According to transition-state theory on ωB97M-V//r2SCAN+rVV10, the reaction PH3(g) + Cl* → PH2* + HCl(g) (exchange with a surface group; the two bonds swap partners) at a surface Ge atom on Cl-covered Ge(001)-2×1 (2.56 nm² cell) (remark: not checked against measurements) has a log10 of the rate of crossing the barrier in s⁻¹ (from the gas at 1 Torr, per free site, 300 °C) of -2.2, a log10 of the rate of crossing the barrier in s⁻¹ (from the gas at 1 Torr, per free site, 400 °C) of -1.5 and a log10 of the rate of crossing the barrier in s⁻¹ (from the gas at 1 Torr, per free site, 500 °C) of -1.0.